According to r²SCAN+rVV10, Mn2VCo6Ge3 (space group Immm) has a magnetic moment of 1.1 μB/atom.